We ran DFT (r2SCAN) on MnMg₆Se₈ (Fm3̄m) and found that its quadrupole coupling size (Mn) is 0.124 MHz and its highest NQR line (Mn) is 0.037 MHz.

When La6RuRh2Pd (R3) is calculated with DFT (r2SCAN), the quadrupole coupling size (Pd) is 107 MHz and the highest NQR line (Pd) is 32.0 MHz.